Computed values

| crystal | space group | case | theory | meta-GGA (r2SCAN) adsorption energy for *O [eV] | meta-GGA (r2SCAN) adsorption energy for *C [eV] | r²SCAN adsorption energy difference ΔE_C* − ΔE_O* [eV] |
|---|---|---|---|---|---|---|
| dysprosium iridium boride DyIr6B4 | P6/mmm | (10-10) surface plane | r2SCAN | -0.83 | 1.36 | 2.183 |